{"compound": "V3B2O6", "space_group": "Pnnm", "method": "r2SCAN+U", "calculated minimum vertical gap between the valence and conduction bands [eV]": 2.74}